First-principles data

## ordered PbGe0.5Si2.5 (Cm, no. 8)
WC results
remark: doubtful
N(E) within ~0.2 eV of EF: 0.090 states/eV per atom